Computed values

Pd-ended PdCoO2(0001) with a Sb(0001) overlayer by r2SCAN+rVV10 → interface distance d_int 2.00 angstrom